DFT results

1. CdK2GeO4(100) (No. 82), 8.8 Å slab: r2SCAN average nearest-neighbor distance 2.023 Å, distance between the top and bottom atomic planes of the slab 7.537 Å, minimum nearest-neighbour distance 1.709 Å
2. Ni2PtFe4Mn(010) (No. 8), 6.8 Å slab: HSE06 net magnetization 2.30 μ_B/atom